Computed values

* orthorhombic Ta2CN (Cmc2_1, #36): PBEsol DOS near EF (about ±0.2 eV) 0.506 states/eV per atom